Computed values

We ran DFT (PBE) on HgCuAgI₄ (space group P222) (+2% biaxial (001) strain at constant perpendicular cell length) and found that its strain-induced change in total energy is 2.837 meV/atom and its average in-plane stress (σxx + σyy)/2 (tensile > 0) is 0.630 GPa.

When ordered InTe₀.₂₅Se₀.₅S₀.₂₅ (space group Fmm2) (-1.5% isotropic strain within the (001) plane) is calculated with PET-OMat-S (machine-learned potential), the strain-induced change in total energy is 2.150 meV/atom and the average in-plane stress (σxx + σyy)/2 (tensile > 0) is -0.787 GPa.

When Ba2ZrTaO6 (space group P4/mmm) (+2% uniaxial strain along [100]) is calculated with MACE-MPA-0 (machine-learned potential), the strain-induced change in total energy is 4.142 meV/atom and the uniaxial normal stress (compression negative) is 4.379 GPa.

When ordered HgSe₀.₅Te₀.₅ (space group P4̄m2) (uniaxial strain ∥ [001]: -4.5%, transverse dimensions constant) is calculated with MACE-MPA-0 (machine-learned potential), the strain-induced change in total energy is 9.789 meV/atom and the uniaxial normal stress (compression negative) is -2.045 GPa.